DFT results

AlB5N6 (space group Amm2, #38)
functional: revPBE
remark: doubtful: it includes the strain energy of another functional's geometry
formation energy per atom: -1.0 eV per atom